## Cs5AuP2 in P63/mmc
r2SCAN+rVV10 results
⟨q_Bader⟩(Cs): 0.68 e
⟨q_Bader⟩(Au): -0.65 e
⟨q_Bader⟩(P): -1.36 e

## NbAs2 in C2/m, monoclinic
r²SCAN results
reflectivity at 450 nm: 50 %
reflectivity at 550 nm: 49 %
reflectivity at 633 nm: 49 %
reflectivity at 650 nm: 48 %

## H5BNCl in Cmc21
r2SCAN+rVV10 results
mean Bader basin volume V_Bader of N: 13.4 Å3
mean Bader basin volume V_Bader of H: 6.2 Å3
mean Bader basin volume V_Bader of B: 2.8 Å3
mean Bader basin volume V_Bader of Cl: 30.7 Å3

## C4H7K3O12P2 in P-1, triclinic
r2SCAN+rVV10 results
electron effective mass for density of states calculations: 6.6 mₑ
effective density of states for electrons at T = 300 K: 4.3e+20 per cm³
CB1–CB2 separation: 0.16 eV
hole effective mass: 12 mₑ
hole density-of-states effective mass: 11 mₑ
300 K effective density of valence-band states N_V: 8.9e+20 per cm³

## TlSrBr2Cl in Cmcm, orthorhombic
r2SCAN+rVV10 results
enthalpy of formation: -1.96 eV atom⁻¹

## K2UO2S2 in C2/m, monoclinic
r²SCAN results
V/N: 23.1 Å^3/atom

## Sr8CrRh3O16 in I-42m, tetragonal
r²SCAN results
V/N: 13.4 Å^3/atom

## HfMoGa6 in P4/mmm, tetragonal
r²SCAN results
Hf 5d PDOS at E_F (states/eV/Hf atom): 0.51
Mo 4d PDOS at E_F (states/eV/Mo atom): 1.39
Ga 4s PDOS at E_F (states/eV/Ga atom): 0.027
Ga 4p PDOS at E_F (states/eV/Ga atom): 0.11

## Sc6GaSe3S2 in C2/m, monoclinic
r²SCAN results
DOS at the Fermi level: 0.49 per eV per atom

## Cu2In in Fd-3m, cubic
r²SCAN results
shear modulus: 55.7 GPa
Young's modulus: 145 GPa
Poisson ratio: 0.30
density ρ: 9.17 g/cm3
bulk modulus B: 120 GPa
universal anisotropy index A^U: 0.07

## Y3Zn2 in P4/mbm
r²SCAN results
CIELAB lightness: 78
CIELAB a* (+ red, − green): 0.00
yellowness (b*): 13
chroma C*: 13

## ordered Rb1.5K0.5NpTe3 in C2/m, monoclinic
r2SCAN+rVV10 results
⟨q_Bader⟩(Rb): 0.78 e
⟨q_Bader⟩(K): 0.78 e
⟨q_Bader⟩(Np): 1.73 e
⟨q_Bader⟩(Te): -1.10 e

## PtAuF6 in P-1, triclinic
r2SCAN shifted to the HSE06 gap results
n(589 nm) at 56° from the a axis: 1.93
refractive index n at 37° from [010] (λ = 589 nm): 2.03
index of refraction at 589 nm for light polarized 14° from the c-axis: 2.16

## Ni7PtSi8 in P-1
r²SCAN results
nearest-neighbour bond length d(Ni–Si): 2.24 Å
nearest-neighbour bond length d(Pt–Si): 2.37 Å

## Ca2CuCoN2 in Pmmm
r²SCAN results
hole mass along the b-axis: 0.66 mₑ
hole effective mass along a: 3.0 mₑ

## Cs2RuCl4F2 in I4/mmm, tetragonal
r2SCAN+rVV10 results
hull distance: 14 meV atom⁻¹
crystal binding energy relative to isolated atoms: 3.65 eV atom⁻¹
density ρ: 3.72 g/cm3